First-principles data

An O atom (bonded to 4 Zn; 3.49 Å from the defect) at an O vacancy holding one H (charge +1; as H on metal; the missing O was bonded to 4 Zn; nearest metals Zn at 1.7 Å, Zn at 2.0 Å, Zn at 2.4 Å, Zn at 2.6 Å and Zn at 3.4 Å) in amorphous In-Zn mixed oxide with a molar In-to-Zn ratio of 1:3 was studied in LAK on r2SCAN geometries (remark: such values missed their lab check; a learned potential made the glass; includes a lasting rearrangement of the glass; the sign means little, as η is near 1), where its ¹⁷O NMR quadrupolar coupling parameter C_Q equals -2.53 MHz.
wurtzite AlN containing 16.7 at.% boron relative to total cations ((0001) film, -2% epitaxial strain, one Al₄₀B₈N₄₈ SQS supercell, single-domain state) was studied in r2SCAN+rVV10 (remark: not checked against measurements; linear only in small strains), where its elastic modulus C11 equals 487 GPa, its elastic modulus C12 equals 182 GPa, its elastic modulus C13 equals 124 GPa, its elastic modulus C33 equals 333 GPa and its elastic modulus C44 equals 126 GPa.
the gas-phase reaction ZnHF → Zn + HF was studied in PBE0-D3(BJ) (remark: not checked against measurements), where its reaction enthalpy change, ΔH_rxn (298 K) equals 61.3 kJ mol⁻¹ and its molar reaction entropy Δ_rS_m at 298 K and 1 bar equals 102 J/(mol K).
Within HISS, the (Cᵢ + Ga_Si) complex in diamond cubic Si [Fd3̄m, cubic] (N↑ − N↓ equivalent to 0 μB at q = +1 and 1 μB at q = 0, higher-lying local minimum at q = 0) (remark: it has rearranged away from the named sites; one vibration describes it poorly; from an extrapolated curve; such values missed their lab check) is found to have a SHR in charge state 0, from the geometry of charge state +1 of 37.
Within r2SCAN ΔSCF on r2SCAN+rVV10 geometries, a C atom (bonded to 3 H and Si; one of 3 alike) of intact adsorbed SiMe3Cl on bare TiN(100) (coverage 0.86 per nm²) (remark: not checked against measurements; at best metastable, as a reacted form is lower; the hole is probably overscreened in this small cell) is found to have a ΔBE(C 1s) vs. C bonded to 3 H and Si in Me3SiCl(g) after adding Φ of the adsorbate-free surface of -1.58 eV and a final-state (screening) part of the C 1s shift (relative to C bonded to 3 H and Si in gaseous SiMe3Cl, after adding the adsorbate-free surface's work function) of -2.13 eV.
Within r2SCAN + Landauer transport, the fcc Ir(111) / 1 atomic plane of hcp Ru(0001) / fcc Ir(111) junction (listed from the bottom up, strained by up to 0.4%, close-packed rows parallel, the two leads twinned) (remark: this method missed its lab check on sharp joins of pure metals; an idealized interface) is found to have an area-normalized resistance of 0.208 fΩ m², an average electron reflection coefficient of 28.4 % and an areal Landauer conductance of 1.363 ×10¹⁵ S/m².
Within HSE06 on r2SCAN geometries, a Ga atom (bonded to 4 O; 2.67 Å from the defect) at interstitial H (charge -1; as a hydroxyl; nearest metals Ga at 2.4 Å, Zn at 2.5 Å, Ga at 2.7 Å, In at 2.9 Å and Zn at 3.0 Å) in InGaZnO₄ in a low-density amorphous state at 5.53 g/cm³ (remark: such values missed their lab check; a learned potential made the glass; metals trap two of the electrons, and in HSE06 such forms are almost never as stable as charge +1; includes a lasting rearrangement of the glass) is found to have a ⁷¹Ga C_Q of -17.2 MHz.
Within HSE06, the (N_C + B_C) complex in 3C-CSi (ground-state configuration in each charge state) (remark: not checked against measurements) is found to have a lowest principal elastic dipole moment at charge +1 and EF = Ev (positive sign: defect expands the lattice) of -3.3 eV, a P2 (principal elastic dipole components ordered P1 ≤ P2 ≤ P3, positive = expansive), q = +1, EF = E_VBM of 5.6 eV and a largest elastic dipole eigenvalue at charge +1, Fermi energy at the valence-band maximum (positive if the lattice expands) of 5.9 eV.